Computed values

Formula, System, Theory, Remark, Result
H-covered diamond(110), "reaction H* + H* → H2(g) (recombinative desorption) at two bonded surface atoms (C-H and C-H), 1.07 nm² cell", rev-vdW-DF2//r2SCAN+rVV10, not checked against measurements, "reaction energy ΔEr to the isolated products 3.26 eV; reaction energy, final state = products on the surface before desorption 3.19 eV; desorption energy E_des (gaseous product) 0.07 eV"
the reaction Cu(Cp)* → Cu(cyclo[CCHCHCHCH])* + H* on Al/Cu-terminated θ-CuAl2(101), -, RPBE//rev-vdW-DF2, this method puts whole depositions too far uphill, ΔrE for separately adsorbed species 0.41 eV